Simulation summary

We ran r2SCAN+SOC on Mn₂Fe₄Ga₂C in P4/mmm, No. 123 and found that its density of states within about 0.4 eV of the Fermi level is 0.557 states/eV per atom, its largest spin moment on one atom is 3.291 μB and its largest orbital moment on one atom, in size is 0.054 μB.
We ran DFT (PBEsol) on K₂Cd₂STeSe in Cm, No. 8 and found that its formation energy is -0.81 eV/atom.
We ran PET-OMat-S (machine-learned potential) on FeCo₃Rh₄As₈ in Cm, No. 8 and found that its transverse speed of sound in a polycrystal is 2.663 km/s and its elastic Debye temperature is 361.6 K.
We ran HSE06 hybrid DFT on Pb₂CdS₃(001) in Cmcm, No. 63 (5.8 Å thick film) and found that its electron affinity is 2.81 eV.
When AgCu₆ in R-3, No. 148 is calculated with DFT (PBEsol), the formation energy is 0.06 eV/atom.
When CoAl₁₂(001) in Im-3, No. 204 (11.1 Å thick film) is calculated with optPBE-vdW, the work function is 4.17 eV.
We ran DFT (PBEsol) on a neutral missing P atom (V_P) in LaHfP₂ in R-3m, No. 166 (28-atom cell, chemical potentials of the pure elements) and found that its formation energy is 3.36 eV.
When Ta3TiV6Cu2 in R3m is calculated with DFT (PBEsol), the density of states within about 0.4 eV of the Fermi level is 1.147 states/eV per atom and the energy of mixing from Ti2V3Cu and Ta2V3Cu in the R-3m structure is 1.986 meV/atom.
We ran GAM on Nb₁₀CuRh in C2/m, No. 12 and found that its density of states within about 0.4 eV of the Fermi level is 1.069 states/eV per atom.
When MgNiP(100) in P4/nmm, No. 129 (7.5 Å thick film) is calculated with r2SCAN meta-GGA, the mean distance to the nearest neighbour is 2.357 Å, the distance between the film's outermost nuclei is 5.841 Å and the shortest distance between two atoms is 2.188 Å.
We ran HSE12 on Fe₂Pd₈Au(001) in C2/m, No. 12 (11.8 Å thick film) and found that its density of states within about 0.2 eV of the Fermi level is 0.252 states/eV per atom, its spin polarisation near the Fermi level is -37.65 % and its largest spin moment on one atom is 3.938 μB.
When Np₂Pd₂In in P4/mbm, No. 127 is calculated with PET-OMat-S (machine-learned potential) (remark: not the ground state), the volume is 22.6 Å³/atom.